Q: What does r2SCAN+rVV10 give for the etch step (*C)3Si(OH) + H2O(g) + H2O(g) → (*C)2Si(OH)2 + *CH + H2O(g) (H2O breaking the Si-C back bond, with a second H2O as the proton's relay) on 4H-SiC(0001) with all surface Si atoms passivated by one OH each (0.98 nm² cell) (remark: on the hexagonally stacked one of this polytype's two terraces)?
A: The zero-point correction ΔE_ZPE to the adsorption energy of the co-adsorbed reactant pair is 0.23 eV and the zero-point contribution to ΔE_rxn from separated reactants to separated products is 0.12 eV.

Task: estimate the optB88-vdW//rev-vdW-DF2 result for P2(ads) → 2 P(ads) on mixed-terminated (Al/Rh) RhAl(110) (remark: not checked against measurements; an adsorbate's atoms are at most weakly bonded to each other).
Answer: ΔrE for separately adsorbed species 0.23 eV

Q: What does PBEsol on HSE06 geometries give for the model's 62 O atoms bonded to two Ge in the amorphous GeO2 in a stack of GeO2 on (001) germanium (remark: atoms' shifts narrowly missed their lab check; one small model of the interface)?
A: The mean O 1s chemical shift (initial state) from the average binding energy in the bulk-like region of the amorphous GeO2 is -0.01 eV, the minimum initial-state O 1s core-level shift relative to the mean line inside the amorphous GeO2 is -0.34 eV and the maximum initial-state O 1s XPS chemical shift, measured from the mean peak position inside the amorphous GeO2 is 0.33 eV.

Task: estimate the HSE06 result for N-decorated O vacancy near the interface of amorphous SiO2 on amorphous InGaZnO4 (1.6 Å into the amorphous SiO2 from interface 1) (remark: one site in one model; not checked against measurements).
Answer: energy released on binding a free N atom, with the defect in charge state 0 both before and after 5.51 eV, N binding energy with EF at the valence band edge of a-InGaZnO4 (free-atom reference, positive = bound) 0.14 eV, nitrogen binding energy (positive when bound, relative to the free atom) for a midgap Fermi level in amorphous InGaZnO4 1.80 eV and binding energy of N relative to a free N atom (positive if bound), Fermi level at the CBM of amorphous InGaZnO4 5.14 eV

Task: estimate the CCSD(T)//ωB97X-D3(BJ) result for the gas-phase dissociative ionization e⁻ + CH2=C=O → CHCO + H⁺ + 2 e⁻ (parent molecule: ketene).
Answer: reaction threshold energy from thermochemistry at 0 K 18.11 eV

Task: estimate the rev-vdW-DF2 result for Al(CH3)3I adsorbed on the Mo (321) facet (remark: some starts fell apart, so it may be short-lived).
Answer: total net Bader charge summed over the adsorbate atoms -0.57 e, adsorption-induced work function change at a coverage of one adsorbate per 1.11 nm² -0.24 eV and ω_max of the adsorbate (harmonic) 3013 cm⁻¹

Task: estimate the r2SCAN + T-matrix and Boltzmann transport result for the point defect Si_Al in 2H-aluminum nitride (charge +1, no free-carrier scattering, 1e20 defects/cm³, averaged over directions) (remark: this method missed its lab check on dopants that give free carriers; the defect's scattering is probably a little low).
Answer: lattice thermal conductivity (LTC) at T = 200 K 603 W/(m K), lattice thermal conductivity (LTC) at T = 400 K 205 W/(m K) and lattice thermal conductivity (LTC) at T = 600 K 124 W/(m K)

Task: estimate the HSE06 ΔSCF on r2SCAN+rVV10 geometries result for an O atom (in C3H9O3Si; bonded to H and O; accepting an H bond from O, donating an H bond to O) of the adsorbed product of the step O-SiMe3* + O3 → O-SiMe2(CH2-OOOH)* (earlier: SiMe3(NMe2) binds at O-H and loses NMe2 as HNMe2) on α-cristobalite SiO2(101) with 4.9 single silanols per nm² (coverage 0.61 per nm²) (remark: not checked against measurements; the product may have lower forms; less sure, as electrons probably drifted into a level that the hole pulls down).
Answer: O 1s BE shift (reference: O attached to O in O3 vapor) -1.87 eV

Q: What does RPBE + a wind-force scattering model give for the jump of one host Ti atom into a neighboring Ti vacancy in Al2Ti (Cmmm) (3.99 Å jump with fractional vector 0, 0, 1, with the a axis shorter than b) (remark: the same calculation in r2SCAN missed its lab check; its sign is often wrong in transition metals)?
A: The electron-wind parameter K = ρZ_wind for I ∥ jump vector, counted negative when the wind drives the atom along the electron flow is -69 μΩ-cm.

Task: estimate the r2SCAN result for an O atom (neighbours Ga at 1.87 Å (which has 5 O), Zn at 1.87 Å (4 O), Ga at 1.88 Å (3 O); 3.17 Å from the defect) at an O vacancy (charge +1; the missing O was bonded to 3 Ga; nearest metals Ga at 2.0 Å, Ga at 2.4 Å, Ga at 2.5 Å, Ga at 3.1 Å and Zn at 3.5 Å) in Ga-Zn-O in the amorphous phase (Ga:Zn at. ratio 5:1) (remark: a learned potential made the glass; this form is never the stable one in HSE06).
Answer: local s spin magnetization inside the PAW sphere 0.007 electrons and atomic p spin population (PAW sphere) 0.067 electrons

Q: What does HSE06 on r2SCAN geometries give for an O atom (neighbours Zn at 1.85 Å (which has 3 O), Ga at 1.91 Å (4 O), In at 2.21 Å (6 O), In at 2.41 Å (6 O); 2.69 Å from the defect) at interstitial H (charge 0; as H on metal; nearest metals Zn at 1.8 Å, Zn at 1.8 Å, Zn at 2.8 Å, Ga at 3.1 Å and Ga at 3.1 Å) in reduced-density amorphous InGaZnO4 (ρ = 5.53 g cm⁻³) (remark: a learned potential made the glass; the structure isn't a minimum in HSE06; this form is never the stable one in HSE06)?
A: The isotropic ¹⁷O hyperfine constant a_iso is -12.6 MHz, the smallest-magnitude principal value of the ¹⁷O hyperfine tensor is -2.2 MHz, the ¹⁷O hyperfine tensor eigenvalue of second-largest magnitude is -2.3 MHz and the ¹⁷O hyperfine tensor eigenvalue of greatest magnitude is -33.2 MHz.

Task: estimate the r2SCAN result for Si substituting for Ti at the coherent interface of C54 TiSi2(001) with O-terminated α-quartz SiO2(0001) (most stable site, one antisite atom per 0.59 nm², matched at 1:1 surface cells, rotated by 0.1°, SiO2 strained by -2.9% and -3.4%, with a the shortest axis and c the longest) (remark: an idealized interface, with no sites tried inside the SiO2).
Answer: Si antisite to nearest O separation 1.64 Å, shortest Si-Si bond length at the antisite atom 2.26 Å and Voronoi cell volume of the Si antisite atom 12.2 Å³

Task: estimate the CCSD(T)//ωB97X-D3(BJ) result for gaseous Co(acac) (name: (acetylacetonato)cobalt) (remark: not checked against measurements; spin-contaminated; not a one-electron transition, so may not be a spectrum's first strong band).
Answer: vertical detachment energy of the anion 0.87 eV

Q: What does ωB97M-V//ωB97X-D3(BJ) give for gaseous Sb(OH)2 (name: dihydroxoantimony) (remark: not checked against measurements)?
A: The ionisation energy (vertical) is 7.91 eV, the adiabatic ionisation potential (AIP) is 7.41 eV, the electron affinity at the fixed neutral geometry is 0.79 eV, the adiabatic electron affinity (EA_a) is 1.05 eV and the vertical detachment energy of the anion is 1.25 eV.

Task: estimate the HSE06 result for the point defect O_C in diamond (carbon) (charge -1, spin 1/2, about Cs symmetry, nucleus: C with 4 C at 1.54 to 1.55 Å, 2.51 Å from the atom with the most spin, mean of 2 alike).
Answer: isotropic ¹³C hyperfine coupling constant 17.4 MHz, ¹³C anisotropic hyperfine parameter b (A∥ = a + 2b) 1.45 MHz, local spin population from Voronoi analysis 0.009 electrons, integrated s spin density inside the atomic PAW sphere 0.002 electrons and PAW-sphere p spin population of the atom 0.006 electrons

Q: What does scalar-relativistic PBE0 give for the isolated neutral Ni–La diatomic system (lowest electronic state found, head-on collision, by centre-of-mass energy) (remark: not checked against measurements)?
A: The turning-point distance for a collision energy of 1 eV is 1.698 Å, the turning-point distance for a collision energy of 3 eV is 1.625 Å, the turning-point distance for a collision energy of 10 eV is 1.481 Å, the turning-point distance for a collision energy of 30 eV is 1.296 Å, the turning-point distance for a collision energy of 100 eV is 1.065 Å and the turning-point distance for a collision energy of 300 eV is 0.858 Å.

Q: What does RPA@PBEsol//r2SCAN+rVV10 give for H2O on aminated monoclinic HfO2(001) bearing 3.8 nm⁻² bridging NH2 and 3.8 nm⁻² bridging OH (coverage 0.95 per nm², intact) (remark: not checked against measurements; the surface is metastable, as it has a lower form; at best metastable, as a reacted form is lower in r2SCAN+rVV10)?
A: The binding energy to the surface (negative if bound) is -0.72 eV.

Task: estimate the binary-encounter-Bethe (BEB) theory on Hartree-Fock orbitals with an ωB97M-V threshold result for gaseous SbClBr2 (name: dibromochloroantimony) (remark: not checked against measurements).
Answer: total electron-impact ionization cross section Q_ion(100 eV) 13.7 Å², total electron-impact ionization cross section Q_ion(200 eV) 10.3 Å², total electron-impact ionization cross section Q_ion(500 eV) 5.73 Å² and total electron-impact ionization cross section Q_ion(1000 eV) 3.40 Å²

Q: What does r2SCAN + Landauer transport give for the Σ25 (430)[001] symmetric tilt grain boundary in fluorite CoSi2 (remark: this method missed its lab check on pure metals' clean boundaries; a lower structure may exist; may depend on the cell's size; its magnetic state is unsure)?
A: The resistance-area product is 1.40 fΩ m², the ⟨R⟩, average electron reflection probability is 52.9 % and the Landauer G/A is 0.3765 ×10¹⁵ S/m².

Q: What does HSE06 give for substitutional In on the Mo site in freestanding 2H-MoSe2 monolayer (remark: the spin is unsure; may be a broken-symmetry spin state; such sites, shapes and spins missed their lab check)?
A: The μ_spin, net, at charge -1 is 2 μB.

Task: estimate the B2GP-PLYP-D3(BJ)//ωB97X-D3(BJ) result for dissociative electron attachment to gas-phase SnF2Cl2 yielding Cl⁻ and SnF2Cl (remark: not checked against measurements).
Answer: reaction threshold energy from thermochemistry at 0 K 0.00 eV

Q: What does HSE06 (partly with r2SCAN force constants) + T-matrix and Boltzmann transport give for the In vacancy in zincblende indium phosphide (charge -3, no free-carrier scattering) (remark: the same calculation in r2SCAN missed its lab check on dopants that give free carriers; the defect's scattering is probably a little low; the change in the bonds probably reaches beyond the atoms calculated; from a small supercell, whose images affect the defect strongly; a lower structure may have been missed; this charge state may not be the stable one)?
A: The defect density required to reduce the lattice thermal conductivity by 10% at 300 K is 9.4e+17 cm⁻³ and the defect density required to reduce the lattice thermal conductivity by 50% at 300 K is 1.4e+19 cm⁻³.

Q: What does scalar-relativistic LDA give for the isolated neutral Co–Ni diatomic system (lowest electronic state found, head-on collision, by centre-of-mass energy) (remark: not checked against measurements)?
A: The turning-point distance for a collision energy of 1 eV is 1.487 Å, the turning-point distance for a collision energy of 3 eV is 1.430 Å, the turning-point distance for a collision energy of 10 eV is 1.306 Å, the turning-point distance for a collision energy of 30 eV is 1.138 Å, the turning-point distance for a collision energy of 100 eV is 0.926 Å and the turning-point distance for a collision energy of 300 eV is 0.719 Å.

Q: What does ωB97M-V//ωB97X-D3(BJ) give for gaseous Ag(N2)⁻ (anion of: (dinitrogen)silver)?
A: The ground-state multiplicity is 1.